{"compound": "C", "space_group": "R-3m", "system": "(0001) biaxial strain, ε = -0.8%", "method": "DFT-LDA", "frequency of the lowest Γ-point optical mode (negative values denote imaginary frequencies) [1/cm]": 30.59}
{"compound": "γ-BrCu", "system": "+1% axial strain in the [111] direction", "method": "PBE+D3(BJ)", "frequency of the lowest Γ-point optical mode (negative values denote imaginary frequencies) [1/cm]": 149.8}
{"compound": "SrSi2", "space_group": "P4132", "system": "+2.25% biaxial strain in the (001) plane", "method": "DFT (PBEsol)", "frequency of the lowest Γ-point optical mode (negative values denote imaginary frequencies) [1/cm]": 61.03}
{"compound": "Hg4Te3Se", "space_group": "P-43m", "method": "DFT-LDA", "frequency of the lowest Γ-point optical mode (negative values denote imaginary frequencies) [1/cm]": 18.12}
{"compound": "TaTe2", "space_group": "P63/mmc", "method": "PBE+D3(BJ)", "frequency of the lowest Γ-point optical mode (negative values denote imaginary frequencies) [1/cm]": 21.55}
{"compound": "CoNiAl2", "space_group": "P4/mmm", "system": "at 8 GPa", "method": "r2SCAN meta-GGA", "frequency of the lowest Γ-point optical mode (negative values denote imaginary frequencies) [1/cm]": 207.0}
{"compound": "TiSiO4", "space_group": "Cmmm", "method": "rigid-ion Morse (force field)", "frequency of the lowest Γ-point optical mode (negative values denote imaginary frequencies) [1/cm]": 38.01}
{"compound": "Sn2GeSi5", "space_group": "Pmm2", "method": "PET-OMAD-S (machine-learned potential)", "frequency of the lowest Γ-point optical mode (negative values denote imaginary frequencies) [1/cm]": 58.75}
{"compound": "2H delafossite CuInO2", "system": "(0001) biaxial strain, ε = -1.2%", "method": "r2SCAN+rVV10", "frequency of the lowest Γ-point optical mode (negative values denote imaginary frequencies) [1/cm]": 36.55}
{"compound": "CuCl", "system": "sheet", "method": "DFT-LDA", "frequency of the lowest Γ-point optical mode (negative values denote imaginary frequencies) [1/cm]": 70.52}
{"compound": "AsB3BiSb", "space_group": "P3m1", "method": "DFT (PBEsol)", "frequency of the lowest Γ-point optical mode (negative values denote imaginary frequencies) [1/cm]": 69.52}
{"compound": "HfZrO4", "space_group": "P-4m2", "system": "-1% biaxial strain in the (001) plane", "method": "DFT (PBEsol)", "frequency of the lowest Γ-point optical mode (negative values denote imaginary frequencies) [1/cm]": 114.9, "ε∞ (isotropic average)": 5.358}
{"compound": "TaH2", "space_group": "Fm-3m", "method": "DFT (PBEsol)", "frequency of the lowest Γ-point optical mode (negative values denote imaginary frequencies) [1/cm]": 1116}
{"compound": "ordered Zn0.5Cd0.5Ga2O4", "space_group": "F-43m", "method": "MACE-MPA-0 (machine-learned potential)", "frequency of the lowest Γ-point optical mode (negative values denote imaginary frequencies) [1/cm]": 119.6}
{"compound": "cubic BaCl2", "space_group": "Fm-3m", "expt.": "BaCl2 (monoclinic): refractive index 1.7361 (anisotropic crystal)", "method": "DFT (PBE)", "frequency of the lowest Γ-point optical mode (negative values denote imaginary frequencies) [1/cm]": 116.1, "ε∞ (isotropic average)": 2.880, "static refractive index n(0) averaged over directions": 1.697, "optical anisotropy Δn (ne − no)": 0.000}
{"compound": "In3Lu", "space_group": "Pm-3m", "method": "DFT (PBE)", "frequency of the lowest Γ-point optical mode (negative values denote imaginary frequencies) [1/cm]": 83.48}
{"compound": "marcasite-type RuTe2", "system": "+2.4% axial strain in the [100] direction", "method": "DFT (PBE)", "frequency of the lowest Γ-point optical mode (negative values denote imaginary frequencies) [1/cm]": 97.63}
{"compound": "MoNbTa", "space_group": "P3m1", "method": "MACE-MPA-0 (machine-learned potential)", "frequency of the lowest Γ-point optical mode (negative values denote imaginary frequencies) [1/cm]": 141.8}
{"compound": "CCaN2", "space_group": "R-3m", "system": "-2.4% axial strain in the [11-20] direction", "method": "DFT (PBE)", "frequency of the lowest Γ-point optical mode (negative values denote imaginary frequencies) [1/cm]": 236.0, "ε∞ (isotropic average)": 3.374, "static refractive index n(0) averaged over directions": 1.837}
{"compound": "CuPt-ordered InP0.5As0.5", "method": "DFT (PBEsol)", "frequency of the lowest Γ-point optical mode (negative values denote imaginary frequencies) [1/cm]": 45.51}
{"compound": "zinc-blende InN", "system": "+2% axial strain in the [111] direction", "method": "DFT (PBE)", "frequency of the lowest Γ-point optical mode (negative values denote imaginary frequencies) [1/cm]": 423.9}
{"compound": "BaCd4MgSb4", "space_group": "P2/m", "method": "DFT (PBE)", "frequency of the lowest Γ-point optical mode (negative values denote imaginary frequencies) [1/cm]": -38.99}
{"compound": "Fe9CoPtPd", "space_group": "Pm", "method": "PET-OMat-S (machine-learned potential)", "frequency of the lowest Γ-point optical mode (negative values denote imaginary frequencies) [1/cm]": 70.79}
{"compound": "Bi2GeS2Te2", "space_group": "I-4m2", "method": "PET-MAD-S 1.6 (machine-learned potential)", "frequency of the lowest Γ-point optical mode (negative values denote imaginary frequencies) [1/cm]": -167.2}
{"compound": "Cs2CdS2O6", "space_group": "R-3m", "method": "BLYP", "frequency of the lowest Γ-point optical mode (negative values denote imaginary frequencies) [1/cm]": 73.93}
{"compound": "ordered ZnSe0.5Te0.5", "space_group": "P3m1", "system": "(0001)-plane biaxial strain: +3%, cell clamped out of plane", "method": "PET-OMat-S+D3(BJ) (machine-learned potential)", "frequency of the lowest Γ-point optical mode (negative values denote imaginary frequencies) [1/cm]": 41.49}
{"compound": "MgO3Zn2", "space_group": "P3m1", "method": "rigid-ion Morse (force field)", "frequency of the lowest Γ-point optical mode (negative values denote imaginary frequencies) [1/cm]": 57.53}
{"compound": "AgSrZn2", "space_group": "P4/mmm", "method": "DFT (PBEsol)", "frequency of the lowest Γ-point optical mode (negative values denote imaginary frequencies) [1/cm]": 87.89}
{"compound": "L12 AuCu3", "space_group": "Pm-3m", "system": "+1% uniaxial strain along [001]", "method": "EAM (force field)", "frequency of the lowest Γ-point optical mode (negative values denote imaginary frequencies) [1/cm]": 120.0}
{"compound": "AgS2Sc", "space_group": "R3m", "method": "r2SCAN meta-GGA", "frequency of the lowest Γ-point optical mode (negative values denote imaginary frequencies) [1/cm]": 37.53}
{"compound": "As5Ga7N2", "space_group": "R3m", "method": "SevenNet-l3i5 (machine-learned potential)", "frequency of the lowest Γ-point optical mode (negative values denote imaginary frequencies) [1/cm]": 28.47}
{"compound": "N2SrZr", "space_group": "R-3m", "system": "(0001) biaxial strain, ε = -1.6%", "method": "BLYP", "frequency of the lowest Γ-point optical mode (negative values denote imaginary frequencies) [1/cm]": 58.77}